First-principles data

- tetragonal AgCuAl₂S₄ in I4̄2m, No. 121: an optimally tuned hybrid (PBE-based, with a spin-orbit correction) offset of the lowest direct gap above the band gap, calculated with the optimally tuned hybrid 0.00 eV
- K2SbOF5 in P31: an optimally tuned hybrid (PBE-based, with a spin-orbit correction) offset of the lowest direct gap above the band gap, calculated with the optimally tuned hybrid 0.00 eV
- orthorhombic Na₂AgSb in Cmcm, No. 63: an optimally tuned hybrid (PBE-based, with a spin-orbit correction) offset of the lowest direct gap above the band gap, calculated with the optimally tuned hybrid 0.06 eV
- monoclinic ordered CuIn₀.₄Al₀.₆O₂ in C2/m, No. 12: an optimally tuned hybrid (PBE-based, with a spin-orbit correction) offset of the lowest direct gap above the band gap, calculated with the optimally tuned hybrid 0.02 eV
- PtGe3O8 in P-421m: an optimally tuned hybrid (PBE-based, with a spin-orbit correction) offset of the lowest direct gap above the band gap, calculated with the optimally tuned hybrid 0.00 eV
- tetragonal Ba₂TiO₄ in I4/mmm, No. 139: an optimally tuned hybrid (PBE-based, with a spin-orbit correction) offset of the lowest direct gap above the band gap, calculated with the optimally tuned hybrid 0.12 eV
- orthorhombic OsAsP in Pmn2₁, No. 31: an optimally tuned hybrid (PBE-based, with a spin-orbit correction) offset of the lowest direct gap above the band gap, calculated with the optimally tuned hybrid 0.31 eV
- trigonal CaBe₂P₂ in P3̄m1, No. 164: an optimally tuned hybrid (PBE-based) offset of the lowest direct gap above the band gap, calculated with the optimally tuned hybrid 0.79 eV, tuned fraction of short-range exact exchange 25.1 %, spatial spread of the Wannier orbital on which the hybrid functional is tuned 2.96 Å²
- monoclinic Bi₃SbS₆ in Pc, No. 7: an optimally tuned hybrid (PBE-based, with a spin-orbit correction) offset of the lowest direct gap above the band gap, calculated with the optimally tuned hybrid 0.06 eV
- orthorhombic NaMg₂GaTe₄ in Pmn2₁, No. 31: an optimally tuned hybrid (PBE-based, with a spin-orbit correction) offset of the lowest direct gap above the band gap, calculated with the optimally tuned hybrid 0.12 eV
- monoclinic CdBe₄Te₅ in P2₁, No. 4: an optimally tuned hybrid (PBE-based, with a spin-orbit correction) offset of the lowest direct gap above the band gap, calculated with the optimally tuned hybrid 0.34 eV
- alpha-Ti(HPO₄)₂·H₂O: an optimally tuned hybrid (PBE-based) offset of the lowest direct gap above the band gap, calculated with the optimally tuned hybrid 0.03 eV, tuned fraction of short-range exact exchange 32.5 %, spatial spread of the Wannier orbital on which the hybrid functional is tuned 0.89 Å²
- Wadsley–Roth Nb₉O₂₁(PO₄) in I4̄, No. 82: an optimally tuned hybrid (PBE-based, with a spin-orbit correction) offset of the lowest direct gap above the band gap, calculated with the optimally tuned hybrid 0.19 eV
- orthorhombic CsAs₂S₃ in Imm2, No. 44: an optimally tuned hybrid (PBE-based, with a spin-orbit correction) offset of the lowest direct gap above the band gap, calculated with the optimally tuned hybrid 0.18 eV
- orthorhombic ordered TlGaSe₁.₅S₀.₅ in Aea2, No. 41: an optimally tuned hybrid (PBE-based, with a spin-orbit correction) offset of the lowest direct gap above the band gap, calculated with the optimally tuned hybrid 0.04 eV
- calcite-type InBO₃ in R3̄c, No. 167: an optimally tuned hybrid (PBE-based, with a spin-orbit correction) offset of the lowest direct gap above the band gap, calculated with the optimally tuned hybrid 0.49 eV